First-principles data

PBEsol gives SnTi2 (Cmmm, #65) a formation energy of -0.37 eV per atom.

HSE06 gives Ga2In2NSb3 (P3m1, #156) a formation energy of 0.09 eV per atom.